Q: What does SevenNet-0 (machine-learned potential) give for Sr2HfRuO6 (space group I4/m)?
A: The E_f is -2.60 eV/atom.

Q: What does DFT (PBE) give for ordered GeS0.25Se0.75 (space group Pm) (remark: doubtful: it includes the strain energy of another functional's geometry)?
A: The E_f is -0.24 eV/atom.

Task: estimate the DFT (PBE) result for MnNbS4 (space group Amm2) (remark: doubtful: it includes the strain energy of another functional's geometry).
Answer: E_f -0.80 eV/atom

Q: What does r²SCAN+D3(BJ)-ATM give for ordered Ta0.5Nb0.5Ru (space group P4mm) (remark: doubtful: it includes the strain energy of another functional's geometry)?
A: The E_f is -0.31 eV/atom.

Q: What does r2SCAN meta-GGA give for TiPt3Si4 (space group Pm) (remark: doubtful: it includes the strain energy of another functional's geometry)?
A: The E_f is -0.63 eV/atom.

Task: estimate the DFT (PBEsol) result for CoPdNi (space group P3m1).
Answer: E_f 0.08 eV/atom

Task: estimate the DFT (PBEsol) result for Al2SiO5 (space group Cmcm) (remark: doubtful: it includes the strain energy of another functional's geometry).
Answer: E_f -2.97 eV/atom
In experiments on Al2SiO5 (sillimanite, Pnma), the formation enthalpy is -2586.4 kJ/mol (298 K).

Task: estimate the PET-MAD-S 1.6 (machine-learned potential) result for Ti3C2Si MAX phase.
Answer: E_f -0.97 eV/atom

Task: estimate the PET-OMat-S (machine-learned potential) result for ordered IrNiSi0.5Ge1.5 (space group Pm).
Answer: E_f -0.38 eV/atom

Task: estimate the SevenNet-0+D3(BJ) (machine-learned potential) result for ordered InSe0.5S0.5 (space group P-6m2).
Answer: E_f -0.55 eV/atom

Q: What does PBE+D3(BJ) give for SnAsBr (space group P3m1)?
A: The E_f is -0.28 eV/atom.

Task: estimate the DFT (PBE) result for Ni2ZnSn6 (space group P4/mbm).
Answer: E_f -0.05 eV/atom

Q: What does DFT (PBE) give for Sc2YN3 (space group P-3m1)?
A: The E_f is -1.81 eV/atom.

Q: What does MS2 give for ordered PbHf0.5Ti0.5O3 (space group Imm2) (remark: doubtful: it includes the strain energy of another functional's geometry)?
A: The E_f is -2.43 eV/atom.

Q: What does DFT (PBEsol) give for Sn3S2Se (space group C2/c)?
A: The E_f is -0.45 eV/atom.

Q: What does DFT-LDA give for TiNbC2 (space group P4/mmm)?
A: The E_f is -0.86 eV/atom.

Task: estimate the DFT (PBEsol) result for Al2LuScO6 (space group P-6m2).
Answer: E_f -2.87 eV/atom

Q: What does SevenNet-l3i5 (machine-learned potential) give for RhCo4Al7 (space group Pmmm)?
A: The E_f is -0.43 eV/atom.

Task: estimate the r²SCAN+rVV10 result for PbCdO2 (space group Pmma) (remark: doubtful: it includes the strain energy of another functional's geometry).
Answer: E_f -1.18 eV/atom

Q: What does rSCAN give for ScAl2InO6 (space group R3) (remark: doubtful: it includes the strain energy of another functional's geometry)?
A: The E_f is -3.09 eV/atom.

Task: estimate the PET-OMat-S (machine-learned potential) result for ordered Zr0.5Hf0.5Si0.5Ge0.5 (space group Pmmm).
Answer: E_f -0.52 eV/atom

Task: estimate the DFT-LDA result for CsPbClI2 (space group P4/mmm) (remark: doubtful: it includes the strain energy of another functional's geometry).
Answer: E_f -1.49 eV/atom

Q: What does PET-MAD-S 1.6 (machine-learned potential) give for LaAsSe3 (space group P21/m)?
A: The E_f is -1.23 eV/atom.

Task: estimate the MACE-MPA-0 (machine-learned potential) result for IrNi3Si4 (space group R3).
Answer: E_f -0.49 eV/atom